formula  space group  case  method  calculated energy band gap [eV]
Mg$_3$ZnSeTe$_3$  Cm, #8  -  HISS  2.90
In$_2$TiF$_6$ (indium titanium fluoride)  C2/m, #12  under +1.5% shear between [001] and [010]  TPSSh  1.97